Computed values

crystal, symmetry, system, functional, remark, ⁹¹Zr dipolar hyperfine term T (A∥ = a_iso + 2T) [MHz]
HfZrO4, Pc, "interstitial N, polar orthorhombic phase, Hf and Zr in alternate (001) planes, charge +2, spin 1/2, about C1 symmetry, nucleus: Zr with 6 O at 2.06 to 2.25 Å and 1 N at 2.16 Å, 2.16 Å from the atom with the most spin", HSE06, the isotropic part lacks core polarization, -0.54
monoclinic ZrO₂, "P2₁/c, No. 14", "Cl_O, charge +2, spin 1/2, on the O site with 3 Zr at a mean 2.09 Å, about C1 symmetry, nucleus: Zr with 6 O at 2.03 to 2.20 Å and 1 Cl at 2.48 Å, 4.2 Å from the atom with the most spin", HSE06, this charge is never the stable one; the isotropic part lacks core polarization, -0.13
zircon-type ZrSiO₄, -, "V_O, charge -1, spin 1/2, about Cs symmetry, nucleus: Zr with 7 O at 2.21 to 2.37 Å, with the most spin", PBEsol on HSE06 geometries, "hardly checked against measurements for such a metal; the orbital term is left out, and may be large; the isotropic part lacks core polarization", 17.3